crystal & space group & case & measured & method & result \\
\hline
zinc-blende AlP & F-43m & - & cohesive energy 198 kcal/mol (zincblende) & diffusion Monte Carlo on cohesion (with LDA's fixed nodes) & diffusion Monte Carlo cohesive energy 4.19 eV/atom \\
Al$_{3}$Hf$_{3}$C$_{5}$ & P6$_{3}$/mmc & - & - & r²SCAN & total magnetic moment per atom 0.00 μ_B/atom \\
NiSO4 & Cmcm & - & - & r2SCAN+U & shear modulus 59 GPa; Young's modulus E 146 GPa \\
Heusler MnCo$_{2}$Sb & - & (311) surface & - & r²SCAN & surface energy γ 1.86 J/m^2 \\
GaCoMg & Cmcm & (001) surface & - & r²SCAN & surface energy γ 1.30 J/m^2 \\
Sc$_{2}$CaF$_{8}$ & I$\bar{4}$2m & - & - & HSE06 & theoretical E$_{g}$^dir 9.06 eV \\
Tc$_{2}$VTi & Fm$\bar{3}$m & - & - & r²SCAN & formation energy from the elements -0.50 eV/atom \\
Hf2Zn & I4/mmm & (107) surface & - & r²SCAN & work function 3.94 eV \\
wadeite-type HfK$_{2}$Si$_{3}$O$_{9}$ & - & - & - & HSE06 & theoretical E$_{g}$^dir 6.85 eV \\
Sr3AsN & Pm-3m & - & - & HSE06 & theoretical band gap 1.24 eV \\
Ir$_{2}$ScO$_{6}$ & P$\bar{3}$1m & - & - & r²SCAN & cell volume per atom 11.3 Å3/atom \\
CaSr$_{2}$F$_{6}$ & Immm & - & - & r²SCAN & cell volume per atom 15.2 Å3/atom \\
Ti$_{3}$Hf & P6/mmm & double counting: fixed, bands: pbesol, kelvin: 600 & - & PBEsol+DMFT at 600 K with a fixed double counting, paramagnetic & charge gap of the paramagnetic DMFT solution 0.0 eV; correlation-induced mass enhancement calculated with DMFT 1.19; DMFT-calculated electronic heat capacity coefficient per f.u. 9.6 mJ/(mol K²); maximum persistent local magnetic moment along one axis in the paramagnetic state (DMFT) 0.17 Bohr magnetons; largest equal-time local moment along one axis in DMFT 1.68 Bohr magnetons \\
spinel Cr$_{2}$MgS$_{4}$ & - & (310) surface & - & r2SCAN+rVV10 & surface energy γ 1.14 J/m^2 \\
alpha-Li$_{3}$BN$_{2}$ & - & - & - & derived from r2SCAN and from the RPA on the volume (on r2SCAN's orbitals) & RPA-induced shrinkage 0.2 % \\
GaNiTm & Pnma & (100) surface, without spin polarization & - & r²SCAN & surface energy γ 1.59 J/m^2 \\